Simulation summary

When a Ga atom (bonded to 4 O; 3.32 Å from the defect) at interstitial H (charge -1; as H on metal; nearest metals Zn at 1.7 Å, In at 2.2 Å, In at 2.2 Å, Ga at 2.9 Å and In at 3.3 Å) in low-density a-InGaZnO₄ model with ρ = 4.75 g·cm⁻³ is calculated with DFT (r2SCAN) (remark: not checked against measurements; a learned potential made the glass; usually not the lowest form at this charge; includes a lasting rearrangement of the glass; without the cell's charged background, about 0.2 eV higher per unit of positive charge; with the core hole its sign may differ), the initial-state gallium 1s core-electron binding energy minus its mean value in the film without defects is -0.50 eV and the defect-induced initial-state shift in the Ga 1s binding energy of the same atom is -0.12 eV.